DFT results

Compound; System; Theory; Remark; Smallest-magnitude principal value of the ⁶⁹Ga hyperfine tensor [MHz]; Intermediate-magnitude principal value of the ⁶⁹Ga hyperfine tensor [MHz]; Largest-magnitude principal value of the ⁶⁹Ga hyperfine tensor [MHz]
alpha-GaN; Ru_i center, charge +1, spin 1/2, about Cs symmetry, nucleus: Ga with 4 N at 1.90 to 1.94 Å, 4.2 Å from the atom with the most spin; HSE06; "this charge is never the stable one; the isotropic part lacks core polarization"; 198; 198; 230
beta-Ga2O3; W_Ga center, charge 0, spin 3/2, on the Ga site with 6 O at a mean 2.00 Å, about Cs symmetry, nucleus: Ga with 6 O at 1.92 to 2.08 Å, 3.1 Å from the atom with the most spin, mean of 2 alike; HSE06; the isotropic part lacks core polarization; 73.7; 74.0; 76.5